Computed values

Formula & Space group & System & Functional & Remark & ⁶⁹Ga isotropic hyperfine coupling [MHz] & ⁶⁹Ga anisotropic hyperfine parameter b (A∥ = a + 2b) [MHz] \\
\hline
beta-Ga2O3 & C2/m & Be on Ga's site, charge 0, spin 1/2, on the Ga site with 4 O at a mean 1.84 Å, about Cs symmetry, nucleus: Ga with 4 O at 1.82 to 1.86 Å, 3.24 Å from the atom with the most spin & PBEsol on HSE06 geometries & the isotropic part lacks core polarization & -3.98 & 0.44 \\